Simulation summary

We ran DFT-PBEsol on Cd2Hg2S2SeTe [Cm] and found that its excess enthalpy over a mechanical mixture of P3m1 Cd2Hg2SeTe3 and P3m1 Cd2Hg2SeS3 is 8.246 meV atom⁻¹.